Task: estimate the CHGNet 0.3.0 (machine-learned potential) result for the Zn$_3$MgO$_4$(010) surface (No. 38) (3.9 Å film) (remark: doubtful: the cell's symmetry or starting geometry may have kept it from a lower structure).
Answer: E$_{surf}$ 2.14 J/m^2

Q: What does PBE give for the (110) surface of IrSn4 (Ccce) (11.3 Å film)?
A: The E$_{surf}$ is 0.70 J/m^2.

Experiment gives Fe (α (bcc), Im-3m) a mean surface energy of 2.2 J/m².
Q: What does MACE-MPA-0 (machine-learned potential) give for the bcc iron(001) surface (15.6 Å film)?
A: The E$_{surf}$ is 2.50 J/m^2.

Q: What does PBE+D3(BJ) give for the (110) surface of Li2SiO3 (Cmc21) (9.2 Å film) (remark: doubtful: it includes the strain energy of another functional's geometry)?
A: The E$_{surf}$ is 1.82 J/m^2.

Task: estimate the PBE result for the (10-10) surface of MgCdSe2 (P63mc) (3.7 Å film).
Answer: E$_{surf}$ 0.27 J/m^2

In experiments on Al (phase not stated), the mean surface energy is 1.08 J/m² (at melting point).
Q: What does PET-OMAD-S (machine-learned potential) give for the (11-20) surface of hcp Al (P63/mmc) (4.3 Å film)?
A: The E$_{surf}$ is 1.12 J/m^2.

Task: estimate the PET-MAD-S 1.6 (machine-learned potential) result for the AlZr$_2$(101) surface (No. 140) (8.5 Å film).
Answer: E$_{surf}$ 1.76 J/m^2

Experiment gives Ag (Fm-3m) a mean surface energy of 1.14 J/m² (crystal-vapour).
Q: What does PBEsol give for the (001) face of Ag (elemental silver) (No. 225) (10.3 Å film)?
A: The E$_{surf}$ is 1.10 J/m^2.

Task: estimate the PBEsol result for the pyrite-type nickel disulfide(001) surface (8.3 Å film).
Answer: E$_{surf}$ 0.35 J/m^2

Task: estimate the PBE result for the zinc-blende indium bismuthide(110) surface (12.1 Å film).
Answer: E$_{surf}$ 0.26 J/m^2

Q: What does PBE give for the CuPt-ordered GaInSb$_2$(11$\bar{2}$0) surface (6.8 Å film)?
A: The E$_{surf}$ is 0.39 J/m^2.

Task: estimate the PBE result for the (11-20) surface of Ba2PCl (R-3m) (9.2 Å film) (remark: doubtful: it includes the strain energy of another functional's geometry).
Answer: E$_{surf}$ 0.55 J/m^2

Q: What does PBEsol give for the Hf$_4$N$_3$(100) surface (No. 139) (11.3 Å film) (remark: doubtful: it includes the strain energy of another functional's geometry)?
A: The E$_{surf}$ is 1.93 J/m^2.

Q: What does PET-OMat-S (machine-learned potential) give for the Al$_2$GaIn$_2$P$_5$(11$\bar{2}$0) surface (No. 160) (8.0 Å film)?
A: The E$_{surf}$ is 0.66 J/m^2.

Q: What does MACE-MPA-0 (machine-learned potential) give for the HfSiO(100) surface (No. 129) (8.2 Å film)?
A: The E$_{surf}$ is 1.20 J/m^2.

Task: estimate the PBE result for the SnBaO$_2$(010) surface (No. 14) (16.4 Å film).
Answer: E$_{surf}$ 0.28 J/m^2